DFT results

1. monoclinic Y$_{5}$Co$_{2}$ (C2/c, no. 15): r²SCAN stiffness matrix element C$_{11}$ 71.1 GPa, stiffness matrix element C$_{12}$ 34.4 GPa, stiffness matrix element C$_{13}$ 32.8 GPa, stiffness matrix element C$_{22}$ 79.9 GPa, stiffness matrix element C$_{23}$ 33.4 GPa, stiffness matrix element C$_{33}$ 71.5 GPa
2. cubic V$_{6}$GaSi (Pm$\bar{3}$, no. 200): r²SCAN stiffness matrix element C$_{11}$ 326 GPa, stiffness matrix element C$_{12}$ 127 GPa, stiffness matrix element C$_{44}$ 64.5 GPa
3. tetragonal TlAgI$_{2}$ (I4/mcm, no. 140): r²SCAN+rVV10 stiffness matrix element C$_{11}$ 35.4 GPa, stiffness matrix element C$_{12}$ 18.9 GPa, stiffness matrix element C$_{13}$ 18.5 GPa, stiffness matrix element C$_{33}$ 41.1 GPa, stiffness matrix element C$_{44}$ 9.9 GPa, stiffness matrix element C$_{66}$ 11.9 GPa
4. Nb4RhPt3 (C2/m): r²SCAN stiffness matrix element C$_{11}$ 444 GPa, stiffness matrix element C$_{12}$ 177 GPa, stiffness matrix element C$_{13}$ 138 GPa, stiffness matrix element C$_{22}$ 329 GPa, stiffness matrix element C$_{23}$ 223 GPa, stiffness matrix element C$_{33}$ 374 GPa